Computed values

According to r2SCAN, ScMgAl2 (space group Cmcm, #63) has a mean atomic volume of 19 Å³/atom.

According to r2SCAN, Y3Cu2Au4 (space group C2/m) has a mean atomic volume of 21 Å³/atom.